compound	space group	theory	result
TiAu4	I4/m, no. 87	DFT-r2SCAN	transport spin polarization (negative if minority spins dominate) -1 %; lowest Drude plasma frequency in any crystal direction 2.55 eV; maximum directional plasma frequency ωp,max 3.23 eV; product of bulk resistivity and electron mean free path 25.7 10⁻¹⁶ Ω m²; resistivity–mean free path product along the most favorable axis 18.7 10⁻¹⁶ Ω m²; resistivity × electron MFP, worst axis 31.5 10⁻¹⁶ Ω m²
Ta3AlC2	P63/mmc, no. 194	DFT-r2SCAN	transport spin polarization (negative if minority spins dominate) 0.0 %; lowest Drude plasma frequency in any crystal direction 1.57 eV; maximum directional plasma frequency ωp,max 1.83 eV; product of bulk resistivity and electron mean free path 79.8 10⁻¹⁶ Ω m²; resistivity–mean free path product along the most favorable axis 74.2 10⁻¹⁶ Ω m²; resistivity × electron MFP, worst axis 93.8 10⁻¹⁶ Ω m²
Cs2Pd3Bi3	P-6m2, no. 187	r2SCAN+rVV10	transport spin polarization (negative if minority spins dominate) 0.0 %; root-mean-square Fermi speed ⟨v_F²⟩^(1/2) 4.41 10⁵ m/s; lowest Drude plasma frequency in any crystal direction 1.34 eV; product of bulk resistivity and electron mean free path 32.7 10⁻¹⁶ Ω m²; resistivity–mean free path product along the most favorable axis 13.8 10⁻¹⁶ Ω m²; resistivity × electron MFP, worst axis 103.9 10⁻¹⁶ Ω m²
Hf2TiSb	I-4, no. 82	DFT-r2SCAN	transport spin polarization (negative if minority spins dominate) 0.0 %; lowest Drude plasma frequency in any crystal direction 1.12 eV; maximum directional plasma frequency ωp,max 1.78 eV; product of bulk resistivity and electron mean free path 43.2 10⁻¹⁶ Ω m²; resistivity–mean free path product along the most favorable axis 28.3 10⁻¹⁶ Ω m²; resistivity × electron MFP, worst axis 58.7 10⁻¹⁶ Ω m²
CuTh2Te6	Pm, no. 6	r2SCAN+rVV10	transport spin polarization (negative if minority spins dominate) 0.0 %; root-mean-square Fermi speed ⟨v_F²⟩^(1/2) 12.82 10⁵ m/s; lowest Drude plasma frequency in any crystal direction 0.25 eV; product of bulk resistivity and electron mean free path 44.0 10⁻¹⁶ Ω m²; resistivity–mean free path product along the most favorable axis 14.7 10⁻¹⁶ Ω m²; largest principal value of ωp 6.54 eV
Ta5Ge3	I4/mcm, no. 140	DFT-r2SCAN	transport spin polarization (negative if minority spins dominate) 0.0 %; lowest Drude plasma frequency in any crystal direction 3.85 eV; maximum directional plasma frequency ωp,max 4.08 eV; product of bulk resistivity and electron mean free path 16.7 10⁻¹⁶ Ω m²; resistivity–mean free path product along the most favorable axis 16.2 10⁻¹⁶ Ω m²; resistivity × electron MFP, worst axis 17.8 10⁻¹⁶ Ω m²
FeAu3	P4/mmm, no. 123	DFT-r2SCAN	transport spin polarization (negative if minority spins dominate) 0.0 %; lowest Drude plasma frequency in any crystal direction 3.34 eV; maximum directional plasma frequency ωp,max 4.66 eV; product of bulk resistivity and electron mean free path 13.4 10⁻¹⁶ Ω m²; resistivity–mean free path product along the most favorable axis 11.2 10⁻¹⁶ Ω m²; resistivity × electron MFP, worst axis 21.6 10⁻¹⁶ Ω m²
ZrCu2P2	P-3m1, no. 164	DFT-r2SCAN	transport spin polarization (negative if minority spins dominate) 0.0 %
NaAl2Ge	Cmcm, no. 63	DFT-r2SCAN	transport spin polarization (negative if minority spins dominate) 0.0 %; lowest Drude plasma frequency in any crystal direction 1.05 eV; maximum directional plasma frequency ωp,max 5.45 eV; product of bulk resistivity and electron mean free path 26.5 10⁻¹⁶ Ω m²; resistivity–mean free path product along the most favorable axis 14.7 10⁻¹⁶ Ω m²; resistivity × electron MFP, worst axis 278.7 10⁻¹⁶ Ω m²
NiAlSi2	P3m1, no. 156	r2SCAN+rVV10	transport spin polarization (negative if minority spins dominate) 0.0 %; root-mean-square Fermi speed ⟨v_F²⟩^(1/2) 6.37 10⁵ m/s; product of bulk resistivity and electron mean free path 19.5 10⁻¹⁶ Ω m²; resistivity–mean free path product along the most favorable axis 13.0 10⁻¹⁶ Ω m²; maximum directional plasma frequency ωp,max 5.06 eV
RaSn3	P63/mmc, no. 194	DFT-r2SCAN	transport spin polarization (negative if minority spins dominate) 0.0 %
vanadium aluminum carbide MAX phase	-	r2SCAN+rVV10	transport spin polarization (negative if minority spins dominate) 0.0 %; root-mean-square Fermi speed ⟨v_F²⟩^(1/2) 3.50 10⁵ m/s; lowest Drude plasma frequency in any crystal direction 2.17 eV; product of bulk resistivity and electron mean free path 11.6 10⁻¹⁶ Ω m²; resistivity–mean free path product along the most favorable axis 8.8 10⁻¹⁶ Ω m²; resistivity × electron MFP, worst axis 33.5 10⁻¹⁶ Ω m²
Os2MnAl	Fm-3m, no. 225	DFT-r2SCAN	transport spin polarization (negative if minority spins dominate) 0.0 %; lowest Drude plasma frequency in any crystal direction 2.94 eV; maximum directional plasma frequency ωp,max 2.94 eV; product of bulk resistivity and electron mean free path 21.1 10⁻¹⁶ Ω m²; resistivity–mean free path product along the most favorable axis 21.1 10⁻¹⁶ Ω m²; resistivity × electron MFP, worst axis 21.1 10⁻¹⁶ Ω m²
KLu2Zn3Ge3	P-6m2, no. 187	DFT-r2SCAN	transport spin polarization (negative if minority spins dominate) 0.0 %; lowest Drude plasma frequency in any crystal direction 1.41 eV; maximum directional plasma frequency ωp,max 3.65 eV; product of bulk resistivity and electron mean free path 25.1 10⁻¹⁶ Ω m²; resistivity–mean free path product along the most favorable axis 19.4 10⁻¹⁶ Ω m²; resistivity × electron MFP, worst axis 60.9 10⁻¹⁶ Ω m²
211 MAX phase Lu2SnC	-	r2SCAN+rVV10	transport spin polarization (negative if minority spins dominate) 0.0 %; root-mean-square Fermi speed ⟨v_F²⟩^(1/2) 7.41 10⁵ m/s; lowest Drude plasma frequency in any crystal direction 1.29 eV; product of bulk resistivity and electron mean free path 21.4 10⁻¹⁶ Ω m²; resistivity–mean free path product along the most favorable axis 14.9 10⁻¹⁶ Ω m²; resistivity × electron MFP, worst axis 175.9 10⁻¹⁶ Ω m²
Sc2BC2	I4/mmm	DFT-r2SCAN	transport spin polarization (negative if minority spins dominate) 0.0 %
Sc3Ru3BAs2	P-62m, no. 189	DFT-r2SCAN	transport spin polarization (negative if minority spins dominate) 0.0 %
LaNiC2	Amm2	r2SCAN+rVV10	transport spin polarization (negative if minority spins dominate) 0.0 %; root-mean-square Fermi speed ⟨v_F²⟩^(1/2) 3.22 10⁵ m/s; lowest Drude plasma frequency in any crystal direction 2.61 eV; product of bulk resistivity and electron mean free path 16.5 10⁻¹⁶ Ω m²; resistivity–mean free path product along the most favorable axis 11.9 10⁻¹⁶ Ω m²; resistivity × electron MFP, worst axis 24.1 10⁻¹⁶ Ω m²
CsAuCl3	P4/mbm, no. 127	DFT-r2SCAN	transport spin polarization (negative if minority spins dominate) 0.0 %; lowest Drude plasma frequency in any crystal direction 0.63 eV; maximum plasma frequency (r2SCAN) 5.06 eV; product of bulk resistivity and electron mean free path 55.4 10⁻¹⁶ Ω m²; resistivity–mean free path product along the most favorable axis 19.1 10⁻¹⁶ Ω m²; root-mean-square Fermi speed ⟨v_F²⟩^(1/2) 9.93 10⁵ m/s
HfBe12	I4/mmm, no. 139	DFT-r2SCAN	transport spin polarization (negative if minority spins dominate) 0.0 %; lowest Drude plasma frequency in any crystal direction 4.65 eV; maximum directional plasma frequency ωp,max 6.79 eV; product of bulk resistivity and electron mean free path 12.9 10⁻¹⁶ Ω m²; resistivity scaling figure of merit ρλ (best axis) 8.4 10⁻¹⁶ Ω m²; resistivity × electron MFP, worst axis 17.4 10⁻¹⁶ Ω m²
Nd2SbTe3	P-4m2	r2SCAN+rVV10	transport spin polarization (negative if minority spins dominate) 0.0 %; root-mean-square Fermi speed ⟨v_F²⟩^(1/2) 13.87 10⁵ m/s; lowest Drude plasma frequency in any crystal direction 0.57 eV; product of bulk resistivity and electron mean free path 30.2 10⁻¹⁶ Ω m²; resistivity–mean free path product along the most favorable axis 20.2 10⁻¹⁶ Ω m²; maximum directional plasma frequency ωp,max 5.86 eV
LaRh3B2	P6/mmm	r2SCAN+rVV10	transport spin polarization (negative if minority spins dominate) 0.0 %; root-mean-square Fermi speed ⟨v_F²⟩^(1/2) 5.14 10⁵ m/s; lowest Drude plasma frequency in any crystal direction 3.41 eV; product of bulk resistivity and electron mean free path 10.8 10⁻¹⁶ Ω m²; resistivity–mean free path product along the most favorable axis 5.4 10⁻¹⁶ Ω m²; resistivity × electron MFP, worst axis 21.2 10⁻¹⁶ Ω m²
LiLaI2	P-3m1, no. 164	r2SCAN+rVV10	transport spin polarization (negative if minority spins dominate) 0.0 %
Ni11P5	P1, no. 1	DFT-r2SCAN	transport spin polarization (negative if minority spins dominate) 0.0 %; lowest Drude plasma frequency in any crystal direction 1.87 eV; maximum directional plasma frequency ωp,max 3.28 eV; product of bulk resistivity and electron mean free path 19.2 10⁻¹⁶ Ω m²; resistivity–mean free path product along the most favorable axis 12.2 10⁻¹⁶ Ω m²; resistivity × electron MFP, worst axis 33.5 10⁻¹⁶ Ω m²
Mo4S8I	P2/m, no. 10	r2SCAN+rVV10	transport spin polarization (negative if minority spins dominate) 0.0 %; root-mean-square Fermi speed ⟨v_F²⟩^(1/2) 6.00 10⁵ m/s; lowest Drude plasma frequency in any crystal direction 0.93 eV; product of bulk resistivity and electron mean free path 78.9 10⁻¹⁶ Ω m²; resistivity–mean free path product along the most favorable axis 39.1 10⁻¹⁶ Ω m²; resistivity × electron MFP, worst axis 193.0 10⁻¹⁶ Ω m²
Li2PtH2	Immm, no. 71	DFT-r2SCAN	transport spin polarization (negative if minority spins dominate) 0.0 %
NaZrS2	P63/mmc, no. 194	DFT-PBE	transport spin polarization (negative if minority spins dominate) 0.0 %
Pd2ZnAl	Fm-3m, no. 225	DFT-r2SCAN	transport spin polarization (negative if minority spins dominate) 0.0 %; lowest Drude plasma frequency in any crystal direction 8.30 eV; maximum directional plasma frequency ωp,max 8.30 eV; product of bulk resistivity and electron mean free path 7.6 10⁻¹⁶ Ω m²; resistivity–mean free path product along the most favorable axis 7.6 10⁻¹⁶ Ω m²; resistivity × electron MFP, worst axis 7.6 10⁻¹⁶ Ω m²
PbNb6S8	P-3, no. 147	r2SCAN+rVV10	transport spin polarization (negative if minority spins dominate) 0.0 %; root-mean-square Fermi speed ⟨v_F²⟩^(1/2) 4.66 10⁵ m/s; lowest Drude plasma frequency in any crystal direction 0.60 eV; product of bulk resistivity and electron mean free path 50.9 10⁻¹⁶ Ω m²; resistivity–mean free path product along the most favorable axis 18.1 10⁻¹⁶ Ω m²; resistivity × electron MFP, worst axis 528.8 10⁻¹⁶ Ω m²
hafnium tritelluride	C2/m, no. 12	DFT-r2SCAN	transport spin polarization (negative if minority spins dominate) 0.0 %
RbIn3	P4/nmm, no. 129	r2SCAN+rVV10	transport spin polarization (negative if minority spins dominate) 0.0 %; root-mean-square Fermi speed ⟨v_F²⟩^(1/2) 6.22 10⁵ m/s; lowest Drude plasma frequency in any crystal direction 1.92 eV; product of bulk resistivity and electron mean free path 23.2 10⁻¹⁶ Ω m²; resistivity–mean free path product along the most favorable axis 17.5 10⁻¹⁶ Ω m²; resistivity × electron MFP, worst axis 65.5 10⁻¹⁶ Ω m²
YCoGe2	Cmcm, no. 63	DFT-r2SCAN	transport spin polarization (negative if minority spins dominate) 0.0 %; lowest Drude plasma frequency in any crystal direction 2.71 eV; maximum directional plasma frequency ωp,max 5.65 eV; product of bulk resistivity and electron mean free path 13.7 10⁻¹⁶ Ω m²; resistivity scaling figure of merit ρλ (best axis) 9.3 10⁻¹⁶ Ω m²; resistivity × electron MFP, worst axis 38.9 10⁻¹⁶ Ω m²